Calculated properties

- hcp Ru(11-20) substrate with a thin melt-and-quench SiC coating, layer of 45 atoms per nm², mean of 2 samples, 80 Å² surface cell: DFT-r2SCAN (remark: a learned potential made the layer) avg. Ru-C bond length, deposit–substrate 2.21 Å, avg. Ru-Si bond length, deposit–substrate 2.51 Å